Calculations on GeSiC2 (P-6m2, No. 187) with r2SCAN+rVV10 yield a lattice constant a of 3.150 angstrom and a unit-cell edge length c of 7.022 angstrom.
Calculations on the (110) surface of Mo (Im-3m) (15.6 Å film) with PW91 yield a DOS within ~0.2 eV of E_F of 0.806 states/eV per atom.
With PBEsol, we obtain for a neutral Al vacancy (site 2 of 4) in CdZnAl4O8 (Cm) (28-atom cell) a mean outward NN displacement Δr around the defect of 0.243 angstrom and a maximum host-atom displacement of 0.309 angstrom.
Calculations on the (11-20) Cu2GaAlO4 surface (P-3m1, No. 164) (7.4 Å thin film) with MACE-MPA-0 (machine-learned potential) yield a surface energy σ of 1.06 J/m2.